At the r2SCAN+U+rVV10 level, Br3Cl3MoRb (space group Cm, monoclinic) shows an effective electron mass along a* of 1.6 mₑ, an electron effective mass me* along the b direction of 1.8 mₑ and an electron effective mass along c of 2.0 mₑ.
At the DFT (r2SCAN) level, La2Pt8Sn (space group Amm2, orthorhombic) shows an ε1 at 633 nm of -4.3 and an Im(ε) at 633 nm of 21.
At the DFT (r2SCAN) level, CsF6Np (space group R-3, rhombohedral) shows a saturation magnetization of 0.15 T.
According to r2SCAN+rVV10, Hf3SbS8 (space group R-3m) has a theoretical VBM–CBM gap of 0.00 eV.
At the DFT (r2SCAN) level, Fe4Pd15Cu (space group P4/mmm) shows a saturation magnetization of 0.75 T and a spin polarization of the density of states at the Fermi level of -54 %.
At the DFT (r2SCAN) level, Sc4RuBi (space group C2/c) shows a saturation magnetization of 0.073 T and a spin polarization of the density of states at the Fermi level of -5 %.
According to DFT (r2SCAN), Mo2Rh5Ir (space group Amm2) has an ωp of 4.83 eV, a √⟨v_F²⟩ of 4.01 ×10⁵ m/s, a λ × ρ0 of 9.32 ×10⁻¹⁶ Ω m², a minimum plasma energy ħω_p of 4.73 eV, a maximum Drude plasma frequency of 5.01 eV and a resistivity × MFP along the best axis of 8.66 ×10⁻¹⁶ Ω m².
At the r2SCAN+rVV10 level, AcI6In2Tl (space group R3, rhombohedral) shows a 6s-projected electron count per Tl site in the occupied bands of 2.0, a DOS-weighted average of E − E_VBM over occupied Tl 6s states of -4.57 eV, a 6p-projected electron count per Tl site in the occupied bands of 0.9, a 5s-projected electron count per In site in the occupied bands of 2.0, a DOS-weighted average of E − E_VBM over occupied In 5s states of -2.72 eV and a 5p-projected electron count per In site in the occupied bands of 0.9.